Computed values

Formula & Symmetry & Method & Remark & E$_{form}$ [eV atom⁻¹] \\
\hline
CsRb2YI6 & R3 & r2SCAN+D3(BJ) & doubtful: it includes the strain energy of another functional's geometry & -1.9 \\
CsCdTlCl6 & P312 & r2SCAN+rVV10 & - & -1.4 \\